[TPSS] cubic SrMgGa2 (Fm-3m): energy of formation = -0.29 eV/atom
[MACE-MPA-0 (machine-learned potential)] tetragonal Ca3PtO4 (I4/mmm): energy of formation = -2.30 eV/atom
[rVV10] In2Al4Se5S (Cm): energy of formation = -0.66 eV/atom
[DFT-r2SCAN] CuZn2Al (Pmm2): energy of formation = -0.05 eV/atom
[vdW-DF-cx] trigonal TaSi5C4Ge2 (P3m1) (remark: doubtful: it includes the strain energy of another functional's geometry): energy of formation = 0.20 eV/atom
[DFT-HSE06] monoclinic SnSi4O9 (C2) (remark: doubtful: it includes the strain energy of another functional's geometry): energy of formation = -2.56 eV/atom
[DFT-HSE06] CuHg2GaTe4 (Cm): energy of formation = -0.31 eV/atom
[MS2] hexagonal KYPo2 (P6_3/mmc) (remark: doubtful: it includes the strain energy of another functional's geometry): energy of formation = -1.15 eV/atom
[DFT-PBEsol] tetragonal BaScSn (P4/nmm): energy of formation = -0.62 eV/atom
[r²SCAN+rVV10] monoclinic Cd3Hg3Se2Te2S2 (Cm): energy of formation = -0.43 eV/atom
[SOGGA] orthorhombic Hf3TaC4 (Cmmm): energy of formation = -0.97 eV/atom
[rev-vdW-DF2] Hf5Pt3 (P-4m2) (remark: doubtful: it includes the strain energy of another functional's geometry): energy of formation = -0.77 eV/atom
[PBEsol+D3(BJ)] rhombohedral SiSbSe3 (R-3): energy of formation = -0.30 eV/atom
[DFT-PBEsol] KAg2PSe4 (I-42m): energy of formation = -0.35 eV/atom
[DFT-r2SCAN] monoclinic YAlN2 (P2/m): energy of formation = -1.40 eV/atom
[DFT-HSE06] rhombohedral In2Au3P5 (R3m): energy of formation = 0.18 eV/atom
[LAK] rhombohedral SrNiZn2 (R3m) (remark: doubtful: it includes the strain energy of another functional's geometry): energy of formation = -0.18 eV/atom
[SCAN] orthorhombic Si3Al5 (Cmmm): energy of formation = 0.19 eV/atom
[DFT-PBEsol] Mo3Ru2Cu (P4/mmm): energy of formation = 0.14 eV/atom
[r²SCAN+D3(BJ)] monoclinic TaNbPt2S6Se2 (Cm): energy of formation = -0.75 eV/atom
[MACE-MPA-0 (machine-learned potential)] Nb3VCN2 (Immm): energy of formation = -0.80 eV/atom
[DFT-HSE06] monoclinic Pd4InGaAl4 (C2/m): energy of formation = -0.79 eV/atom
[DFT-r2SCAN] TaV2 Laves phase (Fd-3m): energy of formation = -0.12 eV/atom
[MS1] monoclinic NaAlSnTe2Se2 (C2): energy of formation = -0.65 eV/atom